First-principles data

Formula	System	Method	Remark	Removal energy at the easiest site found, with any ligands taken from the surface [eV]
Si(111), with one H on each top Si atom, after replacing 7.8 H per nm² by F	removal of one surface atom as SiF2(g), 1.15 nm² cell	RPBE//r2SCAN+rVV10	not checked against measurements; an upper bound	3.92